DFT results

Compound; System; Functional; Remark; Equilibrium charge state for E_F = E_VBM of 4H-SiC [e]; q at E_F = E_CBM (4H-SiC) [e]
interstitial oxygen near the 4H-SiC(11-20)/SiO2 interface; 1.1 Å into the 4H-SiC from interface 2, bonded to 2 Si at charge 0, bonded to 2 Si at charge -2; HISS; "one site in one model; shallow levels aren't counted; its rebonding leaves an atom further out short of a bond; the defect moves or rebonds away from this site; its depth differs with its charge"; 0.00; -2